| Formula | Space group | Case | Functional | V(host + one Li atom) − V(host) [Å3] | Li-induced change in net cell magnetic moment (one atom added) [μ_B] |
|---|---|---|---|---|---|
| Ga2MgGeN4 | I-42m, no. 121 | lithium interstitial | r²SCAN | 11.2 | 0.00 |
| SnTi3O8 | P2/m, no. 10 | lithium interstitial | r²SCAN | 7.5 | 0.00 |
| CeMn2Ge4O12 | P4/nbm | interstitial Li | r2SCAN+U | 3.5 | 0.12 |
| ordered Hg0.75Cd0.25Te | P-43m, no. 215 | lithium interstitial | r2SCAN+rVV10 | 18.7 | 0.00 |
| NbHfO4 | I4_1md, no. 109 | lithium interstitial | r²SCAN | 4.7 | 0.45 |
| ordered Mg0.75Cd0.25Te | P-4m2, no. 115 | lithium interstitial | r2SCAN+rVV10 | 14.5 | 0.00 |
| ordered Mg0.5Cd0.5Te0.25Se0.75 | C2, no. 5 | lithium interstitial | r2SCAN+rVV10 | 18.6 | 0.00 |
| Gd3Ga5O12 | Ia-3d | interstitial Li | r²SCAN | 13.1 | 0.03 |